Calculated properties

At the RPBE level, the (100) facet of Ti<sub>2</sub>Mo<sub>2</sub>CN (space group I-4m2, No. 119) (6.4 Å thick) (remark: doubtful: it includes the strain energy of another functional's geometry) shows an E<sub>surf</sub> of 1.9 J/m².

At the PBEsol level, Ga5AlN6 (space group P3m1) shows a lattice parameter a of 3.171 Å and a lattice constant c of 15.47 Å.

At the LDA level, SbVS4 (space group P2/m) (remark: doubtful) shows an atomic volume of 19 Å³ per atom.

According to PBE, a (010) thin film of ordered PtGe<sub>0.5</sub>Si<sub>0.5</sub> (~12 Å thick, indexed on the ordered crystal's axes, outermost Ge replaced by Pb) has a work function Φ of 4.1 eV.

According to PBE+D3(BJ), 1T-SnSSe has a lattice parameter a of 3.753 Å, a lattice constant c of 5.912 Å, a crystallographic density D<sub>x</sub> of 5.289 g/cm³, a mean nearest-neighbor separation of 2.643 Å and an average interlayer spacing of 5.912 Å.

At the PBE level, the (0001) facet of In<sub>3</sub>Sr (space group P6<sub>3</sub>/mmc, No. 194) (10.0 Å thick) (remark: doubtful: it includes the strain energy of another functional's geometry) shows an E<sub>surf</sub> of 0.5 J/m².

At the r2SCAN level, YSc<sub>3</sub>Pt<sub>4</sub>Bi<sub>4</sub> (space group P-43m, No. 215) shows a formation enthalpy of -1.1 eV per atom.

According to PBE, CuO (space group P4<sub>2</sub>/mmc, No. 131) has an electronic density of states near the Fermi level (within about 0.2 eV) of 0.563 states/eV per atom and an avg. Fermi velocity v<sub>F</sub> of 2.915 10⁵ m/s.

According to HSE06@PBE, the (10-10) facet of Pb<sub>3</sub>SeTe<sub>2</sub> (space group P-3m1, No. 164) (7.9 Å thick) has a calculated energy band gap of 1.1 eV.

At the PBE level, In<sub>3</sub>PAs<sub>2</sub> (space group P3m1, No. 156) shows a lattice parameter a of 4.321 Å, a lattice constant c of 10.59 Å, a crystallographic density D<sub>x</sub> of 5.091 g/cm³, a mean nearest-neighbor separation of 2.629 Å and a minimum distance between any two atoms of 2.586 Å.

According to HSE06, ordered Sc<sub>0.6</sub>Ga<sub>0.2</sub>Al<sub>0.2</sub>N (space group Cm, No. 8) has a calculated largest E<sub>g</sub> near the Fermi energy of 1.749 eV and a calculated occupied-unoccupied gap of 1.749 eV.

At the HSE06 level, the (101) facet of Li<sub>2</sub>PdH<sub>4</sub> (space group I4/mmm, No. 139) (11.0 Å thick) shows a CBM depth below vacuum of 3.4 eV.